First-principles data

formula & symmetry & method & states at the Fermi level [per eV per atom] \\
\hline
Ag3Sc2SnSe6 & No. 12 & r²SCAN & 0.18 \\
MgNbZn6 & No. 123 & r²SCAN & 0.48 \\
HfNiIr & No. 194 & r²SCAN & 0.54 \\
Ta4BTe5 & No. 12 & r²SCAN & 0.27 \\
Y6CO2N2 & No. 12 & r²SCAN & 0.25 \\
Ca3Pd7B2 & No. 166 & r²SCAN & 0.19 \\
PdAu2Al2 & No. 36 & r²SCAN & 0.29 \\
scandium monosilicide & No. 62 & r²SCAN & 0.45 \\
Zr5RuRh2 & No. 55 & r²SCAN & 0.82 \\
Ca2CuRhO6 & No. 14 & r²SCAN & 0.19 \\
ZrTi5C3 & No. 12 & r²SCAN & 0.60 \\
Y3Ni4B4C3 & No. 139 & r²SCAN & 0.29 \\
Sr2Ga2Sn3 & No. 12 & r²SCAN & 0.31 \\
Cu3Au2Zn3 & Pmmm & r²SCAN & 0.28 \\
La2Mn2Ge2N & C2/m & r²SCAN & 0.23 \\
YbNiCu4 & No. 216 & r²SCAN & 0.58 \\